Computed values

| formula | space group | system | theory | remark | result |
|---|---|---|---|---|---|
| ThMnC2 | Amm2 | - | r²SCAN | - | V/N 14.0 Å³ per atom |
| Ti₂La₂O₅Te₂ | I4/mmm | - | r²SCAN | - | ΔHf -2.90 eV/atom |
| Ti₂LiCl₆ | R3 | - | r²SCAN+U+rVV10 | the magnetic order is undecided | FM stabilisation energy against the most favourable competing order 0.0 meV per magnetic atom |
| rubidium copper trichloride | I4/mcm | double counting: fixed, kelvin: 600 | PBEsol+DMFT at 600 K with a fixed double counting, paramagnetic | - | paramagnetic DMFT band gap 0.0 eV; ratio of the DMFT effective mass to the band mass 1.2; Sommerfeld constant per formula unit calculated within DMFT 2.7 mJ/(mol K²); largest persistent on-site moment along one axis in the paramagnetic DMFT solution 0.1 Bohr magnetons; largest DMFT instantaneous local moment m_inst along the spin quantisation axis 0.67 Bohr magnetons |